DFT results

Formula  System  Method  Remark  Reverse activation barrier from the separately adsorbed products [eV]
reaction HI* → H* + I* on Ru(0001) precovered with 0.6 cymene per nm²  1.59 nm² cell, cymene: p-cymene  r2SCAN+rVV10//rev-vdW-DF2  the same calculation in rev-vdW-DF2 missed its lab check on clean surfaces' barriers; the path may rise further; only an estimate, as no saddle converged  2.66